[r2SCAN+rVV10] substrate-free HfO2 film 6 cation layers thick, cut parallel to the (110) plane of the tetragonal P42/nmc crystal, indexed on a 3.6 × 3.6 × 5.2 Å cell, with 2 HF taken up on each face per 26 Å² cell (remark: not checked against measurements; it may have no barrier to the lower form; only metastable): mean cation Bader charge in cation layer 1 (counted from the surface, mean of both faces) = 2.73 e, mean cation Bader charge in cation layer 2 (counted from the surface, mean of both faces) = 2.66 e, mean cation Bader charge in cation layer 3 (counted from the surface, mean of both faces) = 2.67 e
[r2SCAN+rVV10] slab model of the monoclinic Hf0.5Zr0.5O2 (011) surface (P21/c, free-standing, 8 cation layers), Hf and Zr in alternate planes, with 2 × (O replaced by 2 F) on each face per 38 Å² cell (remark: not checked against measurements): mean cation Bader charge in cation layer 1 (counted from the surface, mean of both faces) = 2.72 e, mean cation Bader charge in cation layer 2 (counted from the surface, mean of both faces) = 2.68 e, mean cation Bader charge in cation layer 3 (counted from the surface, mean of both faces) = 2.66 e, mean cation Bader charge in cation layer 4 (counted from the surface, mean of both faces) = 2.66 e
[r2SCAN+rVV10] substrate-free ZrO2 film 5 cation layers thick, cut parallel to the (101) plane of the tetragonal P42/nmc crystal, indexed on a 3.6 × 3.6 × 5.2 Å cell, at +3% biaxial strain, bare (remark: not checked against measurements; it may have no barrier to the lower form; only metastable): mean cation Bader charge in cation layer 1 (counted from the surface, mean of both faces) = 2.65 e, mean cation Bader charge in cation layer 2 (counted from the surface, mean of both faces) = 2.68 e, mean cation Bader charge in cation layer 3 (counted from the surface, mean of both faces) = 2.68 e